First-principles data

Formula, Method, Formation energy per atom [eV atom⁻¹]
Cu3Au-type MnNi3, GGA-PBEsol, -0.09